## reduced-density amorphous InGaZnO₄ (ρ = 5.24 g cm⁻³), O atom (neighbours Zn at 2.01 Å (which has 4 O), Zn at 2.01 Å (4 O), In at 2.15 Å (6 O), In at 2.24 Å (6 O); 2.38 Å from the defect) at an O vacancy (charge +2; the missing O was bonded to 2 In and 1 Zn; nearest metals In at 2.0 Å, In at 2.1 Å, Zn at 2.3 Å, Ga at 3.1 Å and Zn at 3.2 Å), 1 eV smearing, energy calibration from the experimental ZnO peak position
r2SCAN with half a core hole results
remark: not checked against measurements; a learned potential made the glass; includes a lasting rearrangement of the glass
absolute height of the 1st of 3 peaks in the oxygen K-edge absorption spectrum: 1.38 Mb
σ_peak (O K-edge, 2nd of 3 peaks): 0.96 Mb
absolute height of the 3rd of 3 oxygen K-edge absorption peaks: 0.71 Mb

## amorphous In₂O₃, O atom (neighbours In at 2.08 Å (which has 6 O), In at 2.15 Å (5 O), In at 2.16 Å (5 O), In at 2.26 Å (6 O)), pristine structure from quench run 1, 1 eV line broadening, absolute energy scale set by the measured peak of ZnO
r2SCAN with a full core hole results
remark: not checked against measurements; a learned potential made the glass
absolute height of the 1st of 2 peaks in the oxygen K-edge absorption spectrum: 1.01 Mb
σ_peak (O K-edge, 2nd of 2 peaks): 1.03 Mb

## amorphous oxide with a metal composition of In:Ga:Zn = 3:1:1, O atom (neighbours Ga at 1.86 Å (which has 4 O), In at 2.09 Å (5 O), In at 2.17 Å (6 O), In at 2.60 Å (6 O)), pristine structure from quench run 3, 1 eV line broadening, absolute energy scale set by the measured peak of ZnO
r2SCAN with half a core hole results
remark: not checked against measurements; a learned potential made the glass
absolute height of the 1st of 4 peaks in the oxygen K-edge absorption spectrum: 0.78 Mb
σ_peak (O K-edge, 2nd of 4 peaks): 1.20 Mb
absolute height of the 3rd of 4 oxygen K-edge absorption peaks: 0.86 Mb
cross section at the 4th of 4 maxima in the O K-edge XANES: 0.43 Mb

## amorphous In-Zn oxide (In:Zn = 1:3), mean spectrum of 8 random O atoms, defect-free, quenched sample 3, 1 eV broadening, energy scale calibrated to ZnO's measured peak
r2SCAN with half a core hole results
remark: not checked against measurements; a learned potential made the glass
σ_peak of the O K-edge absorption (single peak): 1.05 Mb

## amorphous In-Ga-Zn oxide (In:Ga:Zn = 1:1:4), O atom (neighbours Ga at 1.82 Å (which has 4 O), Zn at 1.94 Å (4 O), Zn at 2.08 Å (5 O)), defect-free, quenched sample 1, 1 eV broadening, energy scale calibrated to ZnO's measured peak
r2SCAN with half a core hole results
remark: not checked against measurements; a learned potential made the glass
absolute height of the 1st of 2 peaks in the oxygen K-edge absorption spectrum: 1.32 Mb
σ_peak (O K-edge, 2nd of 2 peaks): 0.55 Mb

## amorphous In-Ga-Zn oxide (In:Ga:Zn = 5:1:6), O atom (neighbours In at 2.10 Å (which has 4 O), Zn at 2.14 Å (5 O), In at 2.16 Å (5 O), Zn at 2.24 Å (5 O)), defect-free, quenched sample 2, 1 eV broadening, energy scale calibrated to ZnO's measured peak
LAK with a full core hole on r2SCAN geometries results
remark: not checked against measurements; a learned potential made the glass
absolute height of the 1st of 2 peaks in the oxygen K-edge absorption spectrum: 1.01 Mb
σ_peak (O K-edge, 2nd of 2 peaks): 0.78 Mb

## amorphous oxide with a metal composition of In:Ga:Zn = 10:1:1, O atom (neighbours In at 2.08 Å (which has 5 O), In at 2.19 Å (5 O), In at 2.21 Å (5 O), In at 2.27 Å (5 O)), pristine structure from quench run 1, 1 eV line broadening, absolute energy scale set by the measured peak of ZnO
r2SCAN with a full core hole results
remark: not checked against measurements; a learned potential made the glass
absolute height of the 1st of 2 peaks in the oxygen K-edge absorption spectrum: 1.04 Mb
σ_peak (O K-edge, 2nd of 2 peaks): 0.86 Mb

## amorphous In-Ga-Zn oxide (In:Ga:Zn = 2:1:1), O atom (neighbours Ga at 1.84 Å (which has 4 O), Zn at 1.94 Å (4 O), In at 2.03 Å (6 O)), defect-free, quenched sample 3, 1 eV broadening, energy scale calibrated to ZnO's measured peak
r2SCAN with half a core hole results
remark: not checked against measurements; a learned potential made the glass
σ_peak of the O K-edge absorption (single peak): 1.12 Mb

## amorphous oxide with a metal composition of In:Ga:Zn = 5:1:3, O atom (neighbours Ga at 1.85 Å (which has 4 O), Zn at 1.97 Å (4 O), In at 2.11 Å (5 O), Zn at 2.46 Å (3 O); 3.19 Å from the defect) at an O vacancy (charge 0; the missing O was bonded to 2 In and 2 Zn; nearest metals Zn at 1.7 Å, Zn at 1.8 Å, In at 2.4 Å, In at 2.7 Å and Zn at 2.7 Å), 1 eV smearing, energy calibration from the experimental ZnO peak position
r2SCAN with half a core hole results
remark: not checked against measurements; a learned potential made the glass
σ_peak of the O K-edge absorption (single peak): 1.19 Mb

## amorphous oxide with a metal composition of In:Ga:Zn = 2:2:1, O atom (neighbours Zn at 1.98 Å (which has 4 O), In at 2.11 Å (5 O), Zn at 2.12 Å (5 O), In at 2.27 Å (6 O)), pristine structure from quench run 4, 1 eV line broadening, absolute energy scale set by the measured peak of ZnO
r2SCAN with half a core hole results
remark: not checked against measurements; a learned potential made the glass
absolute height of the 1st of 4 peaks in the oxygen K-edge absorption spectrum: 0.94 Mb
σ_peak (O K-edge, 2nd of 4 peaks): 0.96 Mb
absolute height of the 3rd of 4 oxygen K-edge absorption peaks: 0.66 Mb
cross section at the 4th of 4 maxima in the O K-edge XANES: 0.48 Mb

## amorphous oxide with a metal composition of In:Ga:Zn = 4:2:3, O atom (neighbours Ga at 1.82 Å (which has 4 O), Zn at 1.95 Å (4 O), In at 2.23 Å (5 O)), pristine structure from quench run 2, 1 eV line broadening, absolute energy scale set by the measured peak of ZnO
LAK with a full core hole on r2SCAN geometries results
remark: not checked against measurements; a learned potential made the glass
absolute height of the 1st of 3 peaks in the oxygen K-edge absorption spectrum: 1.08 Mb
σ_peak (O K-edge, 2nd of 3 peaks): 0.62 Mb
absolute height of the 3rd of 3 oxygen K-edge absorption peaks: 0.41 Mb

## amorphous oxide with a metal composition of In:Ga:Zn = 2:1:2, O atom (neighbours In at 2.07 Å (which has 5 O), Zn at 2.08 Å (4 O), In at 2.11 Å (6 O), In at 2.18 Å (6 O)), pristine structure from quench run 4, 1 eV line broadening, absolute energy scale set by the measured peak of ZnO
r2SCAN with a full core hole results
remark: not checked against measurements; a learned potential made the glass
absolute height of the 1st of 2 peaks in the oxygen K-edge absorption spectrum: 1.00 Mb
σ_peak (O K-edge, 2nd of 2 peaks): 0.95 Mb